First-principles data

Formula & Space group & System & Functional & Result & lab value \\
\hline
CdCl2 (cadmium(II) chloride) & P-4m2 & - & HSE06 & calculated maximum bandgap in the neighbourhood of the Fermi energy 4.335 eV; calculated HOMO-LUMO gap 4.335 eV & CdCl2 (phase not stated): band gap = 6.7 eV (35 K, approximate, onset of interband transition above exciton peak, reflectance) \\
HfTiO4 (hafnium titanate) & P2/c & (001)-oriented surface, 7.7 Å thin film & PBE & average nearest-neighbour interatomic distance 1.948 angstrom; slab thickness between the outermost nuclei 6.087 angstrom; minimum nearest-neighbour distance 1.844 angstrom & - \\